First-principles data

Crystal  Space group  Method  Hill shear modulus [GPa]  Modulus of elasticity (Hill average) [GPa]  Highest phonon frequency at q = 0 for the cell used in the calculation [cm^-1]  VRH Poisson's ratio  Speed of sound (longitudinal, polycrystalline) [km s⁻¹]  Isotropic aggregate VS [km s⁻¹]
Sr3Ca5N4Se  Cm, monoclinic  PET-OMat-S (machine-learned potential)  17.52  46.32  456.9  0.322  4.634  2.376